Computed values

(0001) face of 4H-SiC terminated by hydrogen, neutral N atom on Si's site, simulation box cross-sectional area: 0.98 nm2 by r2SCAN+rVV10 (remark: the dopant has lost some of that site's bonds) => mean length of the N atom's bonds to the host (in the fifth atomic layer) 1.58 Å